First-principles data

| Compound | Space group | Method | Mean electron effective mass [m_e] |
|---|---|---|---|
| Cd4HgSeTe4 | R3m | r²SCAN | 0.05 |